Calculated properties

HSE06 run on ordered CaTlSBr0.75Cl0.25 (space group R3m, #160) (remark: doubtful: it includes the strain energy of another functional's geometry) finished: energy of mixing from CaTlSCl and CaTlSBr in the R3m structure = 0.074 meV/atom